Calculated properties

Formula & Symmetry & System & Theory & Remark & Result \\
\hline
Nb on S's site in free-standing monolayer 2H-MoS2 & - & - & r2SCAN+rVV10 & such values missed their lab check & donor level (+/0) above E$_v$ 0.73 eV; donor level (+/0) below E$_c$ 1.04 eV; (+1/0) transition level referenced to vacuum -5.43 eV; acceptor level (0/-) above E$_v$ 2.00 eV; acceptor level (0/-) below E$_c$ -0.23 eV; (0/-1) transition level referenced to vacuum -4.16 eV \\
trigonal yttrium oxide fluoride & - & interstitial W (W$_\text{i}$) & hybrid DFT (HSE06) & a lower state may be missing; spin-orbit coupling matters here, and is left out; less sure for a partly filled d or f shell; the host's gap may be too narrow; this method missed its lab check & transition level (4+/3+) above E$_v$ 2.39 eV; transition level (4+/3+) below E$_c$ 4.24 eV; triple donor level (3+/2+) above E$_v$ 2.67 eV; triple donor level (3+/2+) below E$_c$ 3.96 eV; double donor level (2+/+) above E$_v$ 4.58 eV; double donor level (2+/+) below E$_c$ 2.05 eV \\
C (carbon) & Fd-3m & substitutional Cl atom (ClC), in its lowest form at each charge & hybrid DFT (HSE06) & the spin is unsure & donor level (+/0) above E$_v$ 2.70 eV; pressure coefficient of ε(+1/0) − E$_V$ 5 meV/GPa; pressure coefficient of the depth of the (+1/0) charge transition level below the conduction band edge 1 meV/GPa \\
substitutional nitrogen impurity (N_O) in amorphous In$_2$O$_3$ & - & at an O site originally bonded to In at 2.17 Å, In at 2.18 Å, In at 2.29 Å, In at 2.37 Å & hybrid DFT (HSE06) & a learned potential made the glass; not checked against measurements, and a related check on crystals missed; one site in one model & transition level (+/-) above E$_v$ 2.19 eV \\
α-quartz SiO2 & P3221 & P on O's site, net spin 0 μB at charge +5 and 1 μB at charge +4 & DD-r2SCAN & it has rearranged away from the named sites; an unsure charge correction & transition level (5+/4+) above E$_v$ 2.72 eV; transition level (5+/4+) below E$_c$ 7.86 eV \\
2H-tungsten(IV) selenide & - & interstitial H (H$_\text{i}$) & G0W0@r2SCAN + r2SCAN+rVV10 relaxation energies & a charge may not be stable; not converged with the cell's size; not checked against measurements & acceptor level (0/-) above E$_v$ 1.50 eV \\
Si (elemental silicon) & - & Au–C defect pair (AuSi–CSi), net spin 0 μB at charge +1 and 1 μB at charge 0 & hybrid DFT (HSE06) & - & donor level (+/0) above E$_v$ 0.26 eV; donor level (+/0) below E$_c$ 0.88 eV \\
MgO (magnesia) & - & vacancy–vacancy defect pair (VO–VO), in its lowest form at each charge & DD-r2SCAN & not checked against measurements & donor level (+/0) above E$_v$ 5.28 eV; pressure coefficient of ε(+1/0) − E$_V$ -3 meV/GPa; pressure coefficient of the depth of the (+1/0) charge transition level below the conduction band edge 67 meV/GPa \\
monoclinic ZrO2 & P21/c & interstitial O, in its lowest form at each charge & hybrid DFT (HSE06) & not checked against measurements & transition level (0/2-) above E$_v$ 2.52 eV; pressure coefficient of ε(0/-2) − E$_V$ -6 meV/GPa; pressure coefficient of the depth of the (0/-2) charge transition level below the conduction band edge 3 meV/GPa \\
cubic boron monophosphide & - & Fe dopant on a B site (FeB) & G0W0@r2SCAN + r2SCAN relaxation energies & less sure for a partly filled d or f shell; not converged with the cell's size; not checked against measurements & donor level (+/0) above E$_v$ 0.91 eV; acceptor level (0/-) above E$_v$ 1.95 eV \\
an extra Cu atom in amorphous HfSiO4 & - & mean over cells' lowest sites & PBEsol on r2SCAN geometries & not checked against measurements; a learned potential made the glass & double donor level (2+/+) above E$_v$ 0.74 eV \\
interstitial of O within the atomic layer of free-standing single-layer BiOCl & - & - & rev-vdW-DF2 & the same atoms are lower as another defect; one charge is never the lowest in HSE06 (negative U); such values missed their lab check & double donor level (2+/+) above E$_v$ 0.06 eV; double donor level (2+/+) below E$_c$ 2.69 eV; (+2/+1) transition level referenced to vacuum -7.60 eV; donor level (+/0) above E$_v$ 0.29 eV; donor level (+/0) below E$_c$ 2.46 eV; (+1/0) transition level referenced to vacuum -7.37 eV \\
an adatom of Y on free-standing monolayer 2H-MoSe2 & - & - & hybrid DFT (HSE06) & the defect holds the carrier little better than the perfect sheet does; the same atoms are lower as another defect; such values missed their lab check & acceptor level (0/-) above E$_v$ 2.08 eV; acceptor level (0/-) below E$_c$ -0.10 eV; (0/-1) transition level referenced to vacuum -3.64 eV \\
CuAu-ordered GaAlAs2 & P-4m2 & Cd on Al's site, an ordered alloy & r2SCAN with HSE06 band edges & may be too deep; only probably shallow; this method missed its lab check & acceptor level (0/-) above E$_v$ 0.12 eV; acceptor level (0/-) below E$_c$ 1.73 eV \\
ferroelectric orthorhombic hafnium dioxide & - & F–N defect pair (FO–NO), in its lowest form at each charge & hybrid DFT (HSE06) & its two charges lie on unlike sites or axes; not checked against measurements & donor level (+/0) above E$_v$ 1.75 eV; pressure coefficient of ε(+1/0) − E$_V$ -2 meV/GPa; pressure coefficient of the depth of the (+1/0) charge transition level below the conduction band edge 11 meV/GPa \\
ordered Hf$_{0.5}$Zr$_{0.5}$O$_2$ & P-1 & interstitial Ta (Ta$_\text{i}$), an ordered alloy & r2SCAN with HSE06 band edges & a lower state may be missing; spin-orbit coupling matters here, and is left out; less sure for a partly filled d or f shell; the host's gap may be too narrow & triple donor level (3+/2+) above E$_v$ 3.20 eV; triple donor level (3+/2+) below E$_c$ 2.18 eV; double donor level (2+/+) above E$_v$ 3.92 eV; double donor level (2+/+) below E$_c$ 1.45 eV \\